rearranged form of bare monoclinic HfO2(001), after adsorbing 11.4 HF per nm², removal of one surface atom as HfF4(g), 1.05 nm² cell by r²SCAN+rVV10 (remark: not checked against measurements; a rebuilt layer, which a real surface needn't reach; an upper bound) -> removal energy of the most easily removed site found, with surface species providing any ligands 4.86 eV
cubic Al in Fm$\bar{3}$m, cubic, Sn substituting for Al at an intrinsic stacking fault (ISF) on (111) by RPBE on rescaled r²SCAN geometries (VASP) (remark: not checked against measurements) -> segregation energy at the site closest to the fault plane (negative = bound) -0.089 eV